Calculated properties

Within r2SCAN+rVV10, the etch step (*Si)3Si(CH3) + HCl(g) → (*Si)2SiCl(CH3) + *SiH (HCl breaking the Si-Si back bond) on H-terminated Si(111) (one H per surface Si atom) (1.15 nm² cell) (remark: not checked against measurements) is found to have an energy change on adsorption of the intact reactant (negative if bound) of -0.14 eV and an E(product) − E(separated reactants) of 0.24 eV.

Within RPBE//r2SCAN+rVV10, the reaction O-Zr(NMe2)3* + H2S → O-Zr(NMe2)2(SH)* + HNMe2 (co-reactant's ligand exchange; following O-H* + Zr(NMe2)4 → O-Zr(NMe2)3* + HNMe2; the grafted Zr is bonded to one O and one OH of the surface) on α-cristobalite SiO₂(101) surface with 4.9 single silanol groups/nm² (1.63 nm² cell) (remark: not checked against measurements; the starting surface has a lower form) is found to have an energy change on reactant adsorption (adsorbed minus separated) of -0.06 eV, a ΔE_rxn (separated reactants → separated products) of -0.34 eV, an E_rxn at the preferred site among those considered (non-interacting reactants to non-interacting products) of -0.81 eV, a reaction energy from isolated reactants to adsorbed products (before desorption) of -0.28 eV and an E_des of the gas-phase product of -0.06 eV.

The reaction N-SiH2Cl* + H → N-SiH2* + HCl (ligand's removal by a hydrogen atom; following N-H* + SiH2Cl2 → N-SiH2Cl* + HCl; the grafted Si is bonded to one NH of the surface) on β-phase Si₃N₄(0001) with surface group densities of 6.0 nm⁻² (NH₂) and 6.0 nm⁻² (NH) (1.50 nm² cell) was studied in HSE06-D3(BJ)//r2SCAN+rVV10 (remark: not checked against measurements), where its energy of adsorption before reaction, with negative values for bound states equals -0.05 eV, its ΔE_rxn from the separated reactants to the separated products equals 0.42 eV, its reaction energy from separated reactants to adsorbed products, before desorption equals 0.28 eV and its desorption energy of the gas-phase product equals 0.15 eV.

The reaction WCl5 → WCl4* + Cl* (dissociative adsorption) on m-HfO₂(1̄11) (clean) (1.31 nm² cell) was studied in ωB97M-V//r2SCAN+rVV10 (remark: not checked against measurements), where its energy of adsorption before reaction, with negative values for bound states equals -3.99 eV, its energy of the product relative to the separated reactants equals -4.17 eV and its best-site reaction energy, separated reactants to product (best of the sites found) equals -4.39 eV.

Within HSE06-D3(BJ)//r2SCAN+rVV10, the etch step (*Ge)2(*GeH)Ge(NH2) + HF(g) → (*Ge)2GeF(NH2) + *GeH2 (HF breaking the Ge-Ge dimer bond) on hydrogen-passivated Ge(100)-2×1 surface with one hydrogen atom on each dimer atom (1.28 nm² cell) (remark: not checked against measurements) is found to have an energy change on adsorption of the intact reactant (negative if bound) of -0.71 eV and an E(product) − E(separated reactants) of -0.47 eV.

The ligand transfer F* + B(CH3)3 → CH3* + BF(CH3)2, which hands CH3 to a top Zr atom (originally bonded to 6 F) on β-ZrF₄ (1̄11) surface (1.80 nm² cell) was studied in r2SCAN+rVV10 (remark: not checked against measurements), where its energy of adsorption before the reaction step (negative if bound) equals -0.35 eV, its ΔE_rxn (separated reactants → separated products) equals 0.86 eV, its reaction energy from the separated reactants to the adsorbed products, before desorption equals 0.35 eV and its desorption energy of the volatile product equals 0.50 eV.

Within ωB97M-V//r2SCAN+rVV10, the ligand transfer F* + In(CH3)3 → CH3* + InF(CH3)2, which hands CH3 to a top Al atom (originally bonded to 3 O and 3 F) on fluorinated α-Al2O3(0001), with 15.3 F per nm² (1.37 nm² cell) (remark: not checked against measurements) is found to have an energy of adsorption before the reaction step (negative if bound) of -0.46 eV, a ΔE_rxn (separated reactants → separated products) of 1.65 eV, a reaction energy from the separated reactants to the adsorbed products, before desorption of 0.25 eV and a desorption energy of the volatile product of 1.40 eV.

The reaction Si(OEt)4 → Si(OEt)3* + OEt* (dissociative adsorption) on bare TiN(100) (1.16 nm² cell) was studied in rev-vdW-DF2//r2SCAN+rVV10 (remark: not checked against measurements), where its energy of adsorption before reaction, with negative values for bound states equals -2.29 eV and its energy of the product relative to the separated reactants equals -1.66 eV.